compound & case & functional & remark & In 1s binding energy shift without final-state effects, relative to the In average in the defect-free film [eV] & initial-state In 1s core-level binding energy shift relative to the same atom in the defect-free structure [eV] \\
\hline
In$_{2}$O$_{3}$ (amorphous) & In atom (neighbours O at 2.13, 2.13, 2.13, 2.15 and 2.21 Å; nearest metal In at 3.16 Å; 2.47 Å from the defect) at an O vacancy (charge +2; the missing O was bonded to 3 In; nearest metals In at 2.5 Å, In at 2.9 Å, In at 3.2 Å, In at 3.6 Å and In at 3.8 Å) & r2SCAN meta-GGA & not checked against measurements; a learned potential made the glass; includes a lasting rearrangement of the glass; without the cell's charged background, about 0.2 eV higher per unit of positive charge; with the core hole its sign may differ & 0.42 & 0.38 \\
non-crystalline InGaZnO$_{4}$ formed by cooling at 3 kelvin per picosecond & In atom (bonded to 5 O and 1 H; to 5 O without the defect; 1.95 Å from the defect) at interstitial H (charge -1; as H on metal; nearest metals Zn at 1.7 Å, In at 2.0 Å, Ga at 2.4 Å, Zn at 3.0 Å and Ga at 3.1 Å) & r2SCAN meta-GGA & not checked against measurements; a learned potential made the glass; usually not the lowest form at this charge; without the cell's charged background, about 0.2 eV higher per unit of positive charge; with the core hole its sign may differ & 0.24 & -0.04 \\
a-InZnO (In:Zn = 5:1) & In atom (bonded to 6 O; 3.76 Å from the defect) at an O vacancy holding one H (charge +1; as H on metal; the missing O was bonded to 1 In and 2 Zn; nearest metals In at 1.8 Å, Zn at 2.1 Å, Zn at 2.7 Å, In at 3.6 Å and In at 3.6 Å) & r2SCAN meta-GGA & not checked against measurements; a learned potential made the glass; without the cell's charged background, about 0.2 eV higher per unit of positive charge; with the core hole its sign may differ & 0.44 & 0.06 \\
non-crystalline In–Ga–Zn oxide with [In]:[Ga]:[Zn] = 10:1:1 & In atom (bonded to 5 O; to 6 O without the defect; 2.26 Å from the defect) at an O vacancy (charge +2; the missing O was bonded to 3 In; nearest metals In at 2.3 Å, In at 2.5 Å, In at 3.0 Å, In at 3.2 Å and In at 3.5 Å) & r2SCAN meta-GGA & not checked against measurements; a learned potential made the glass; without the cell's charged background, about 0.2 eV higher per unit of positive charge; with the core hole its sign may differ & 0.42 & 0.48 \\
non-crystalline In–Ga–Zn oxide with [In]:[Ga]:[Zn] = 4:2:3 & In atom (bonded to 5 O; 3.76 Å from the defect) at an O vacancy holding one H (charge +1; as H on metal; the missing O was bonded to 3 In; nearest metals In at 2.0 Å, In at 2.5 Å, Zn at 2.8 Å, In at 2.9 Å and In at 3.3 Å) & r2SCAN meta-GGA & not checked against measurements; a learned potential made the glass; without the cell's charged background, about 0.2 eV higher per unit of positive charge; with the core hole its sign may differ & 0.24 & 0.11 \\
a-InZnO (In:Zn = 1:1) & In atom (with a share of the trapped electrons; neighbours O at 2.16, 2.17 and 2.17 Å; nearest metal In at 2.93 Å; 3.91 Å from the defect) at interstitial H (charge -1; as a hydroxyl; nearest metals Zn at 2.5 Å, Zn at 2.5 Å, Zn at 2.6 Å, In at 2.6 Å and In at 2.6 Å) & r2SCAN meta-GGA & not checked against measurements; a learned potential made the glass; metals trap two of the electrons, and in HSE06 such forms are almost never as stable as charge +1; without the cell's charged background, about 0.2 eV higher per unit of positive charge; with the core hole its sign may differ & 0.45 & 0.10 \\
amorphous In-Ga-Zn oxide (In:Ga:Zn = 3:1:2) & In atom (with a share of the trapped electrons; neighbours O at 2.08, 2.11, 2.24 and 2.27 Å; nearest metal In at 2.81 Å; 5.21 Å from the defect) at interstitial H (charge -1; as a hydroxyl; nearest metals In at 2.6 Å, In at 2.6 Å, Ga at 2.7 Å, Zn at 2.8 Å and In at 3.1 Å) & r2SCAN meta-GGA & not checked against measurements; a learned potential made the glass; it may ionize in a larger cell; metals trap two of the electrons, and in HSE06 such forms are almost never as stable as charge +1; without the cell's charged background, about 0.2 eV higher per unit of positive charge; with the core hole its sign may differ & 0.35 & 0.04 \\
amorphous In-Ga oxide (In:Ga = 1:1) & In atom (bonded to 5 O; 2.99 Å from the defect) at interstitial H (charge +1; as a hydroxyl; nearest metals Ga at 2.5 Å, Ga at 2.6 Å, In at 2.7 Å, In at 3.0 Å and In at 3.0 Å) & r2SCAN meta-GGA & not checked against measurements; a learned potential made the glass; without the cell's charged background, about 0.2 eV higher per unit of positive charge; with the core hole its sign may differ & 0.07 & 0.11 \\
amorphous In-Ga-Zn oxide (In:Ga:Zn = 2:1:1) & In atom (bonded to 5 O; 3.34 Å from the defect) at interstitial H (charge -1; as H on metal; nearest metals Ga at 1.6 Å, Zn at 2.4 Å, In at 2.7 Å, In at 3.3 Å and In at 3.3 Å) & r2SCAN meta-GGA & not checked against measurements; a learned potential made the glass; usually not the lowest form at this charge; without the cell's charged background, about 0.2 eV higher per unit of positive charge; with the core hole its sign may differ & -0.12 & -0.06 \\
non-crystalline In–Ga–Zn oxide with [In]:[Ga]:[Zn] = 4:1:1 & In atom (bonded to 5 O; 3.69 Å from the defect) at an O vacancy holding two H (charge +2; as one H on metal and a hydroxyl; the missing O was bonded to 3 In and 1 Zn; nearest metals Zn at 1.9 Å, In at 2.1 Å, In at 2.2 Å, In at 2.4 Å and In at 3.6 Å) & r2SCAN meta-GGA & not checked against measurements; a learned potential made the glass; without the cell's charged background, about 0.2 eV higher per unit of positive charge; with the core hole its sign may differ & -0.30 & 0.10 \\
a-InGaO (In:Ga = 3:1) & In atom (neighbours O at 2.07, 2.11, 2.11, 2.19 and 2.25 Å; nearest metal In at 3.16 Å; 2.31 Å from the defect) at an O vacancy (charge +2; the missing O was bonded to 3 In; nearest metals In at 2.2 Å, In at 2.3 Å, In at 2.3 Å, In at 3.6 Å and In at 3.6 Å) & r2SCAN meta-GGA & not checked against measurements; a learned potential made the glass; without the cell's charged background, about 0.2 eV higher per unit of positive charge; with the core hole its sign may differ & 0.32 & 0.81 \\
non-crystalline In–Ga–Zn oxide with [In]:[Ga]:[Zn] = 3:1:1 & In atom (bonded to 5 O; 3.07 Å from the defect) at interstitial H (charge +1; as a hydroxyl; nearest metals In at 2.4 Å, In at 2.5 Å, In at 2.6 Å, Ga at 3.1 Å and In at 3.1 Å) & r2SCAN meta-GGA & not checked against measurements; a learned potential made the glass; without the cell's charged background, about 0.2 eV higher per unit of positive charge; with the core hole its sign may differ & 0.45 & 0.01 \\
non-crystalline In–Ga–Zn oxide with [In]:[Ga]:[Zn] = 2:2:1 & In atom (bonded to 5 O and 1 H; to 6 O without the defect; 1.93 Å from the defect) at interstitial H (charge -1; as H on metal; nearest metals Zn at 1.6 Å, In at 1.9 Å, In at 3.0 Å, Zn at 3.3 Å and Zn at 3.3 Å) & r2SCAN meta-GGA & not checked against measurements; a learned potential made the glass; usually not the lowest form at this charge; includes a lasting rearrangement of the glass; without the cell's charged background, about 0.2 eV higher per unit of positive charge; with the core hole its sign may differ & -0.33 & 0.22 \\
amorphous In-Ga-Zn oxide (In:Ga:Zn = 5:1:3) & In atom (bonded to 6 O; 2.61 Å from the defect) at interstitial H (charge +1; as a hydroxyl; nearest metals In at 2.6 Å, Zn at 2.6 Å, In at 2.6 Å, In at 2.6 Å and In at 2.7 Å) & r2SCAN meta-GGA & not checked against measurements; a learned potential made the glass; without the cell's charged background, about 0.2 eV higher per unit of positive charge; with the core hole its sign may differ & -0.29 & 0.26 \\
non-crystalline In–Ga–Zn oxide with [In]:[Ga]:[Zn] = 2:1:2 & In atom (bonded to 5 O and 1 H; to 6 O without the defect; 2.15 Å from the defect) at an O vacancy holding two H (charge +2; as one H on metal and a hydroxyl; the missing O was bonded to 2 In, 1 Ga and 1 Zn; nearest metals Zn at 1.9 Å, In at 2.2 Å, Ga at 2.4 Å, In at 2.6 Å and Zn at 3.2 Å) & r2SCAN meta-GGA & not checked against measurements; a learned potential made the glass; without the cell's charged background, about 0.2 eV higher per unit of positive charge; with the core hole its sign may differ & 0.58 & 0.40 \\
a-InGaO (In:Ga = 1:2) & In atom (with a share of the trapped electrons; neighbours O at 2.21, 2.28, 2.32 and 2.48 Å; nearest metal Ga at 2.95 Å; 1.77 Å from the defect) at an O vacancy (charge 0; the missing O was bonded to 2 In and 2 Ga; nearest metals Ga at 1.8 Å, In at 1.8 Å, Ga at 2.2 Å, In at 2.8 Å and Ga at 3.5 Å) & r2SCAN meta-GGA & not checked against measurements; a learned potential made the glass; includes a lasting rearrangement of the glass; with the core hole its sign may differ & 0.01 & -0.24 \\